zircon (ZrSiO₄), Fe on the Si site (Fe(Si)) / hybrid DFT (HSE06) (remark: this method missed its lab check) / minimum stable charge state: -2 e